Simulation summary

FeNi₂O₄ [Fd3̄m], biaxially strained by +1.6% in the (001) plane, cell otherwise fixed
functional: PBE
remark: doubtful
mean distance to the closest neighbouring atom: 1.877 Å
d_min(O–first shell): 1.825 Å
longest O bond length in the first coordination shell: 2.028 Å